Crystal; Space group; Theory; ΔH_mix relative to GeSi₂N₄ (I4̄2d) and GeSn₂N₄ (I4̄2d) [meV per atom]
Ge₂SnSi₃N₈; No. 5; PBEsol; 57.93